{"compound": "Au₄Zn₅", "space_group": "#139", "system": "lattice fixed to that of Cu₄Zn₅", "method": "r²SCAN", "density of states within about 0.2 eV of the Fermi level [states/eV per atom]": 0.187}
{"compound": "Fe2Pd3Pt2Ni", "space_group": "Amm2", "system": "-4.5% uniaxial strain along [010]", "method": "GGA-PBEsol", "volume [Å³/atom]": 13.3}
{"compound": "PdAl₂", "space_group": "#225", "method": "r²SCAN", "density of states within about 0.2 eV of the Fermi level [states/eV per atom]": 0.367, "mean Fermi velocity [10⁵ m/s]": 11.09}
{"compound": "AgCNSe", "space_group": "Pnnm", "system": "+1.2% biaxial strain in the (010) plane", "method": "GGA-PBEsol", "volume [Å³/atom]": 22.3}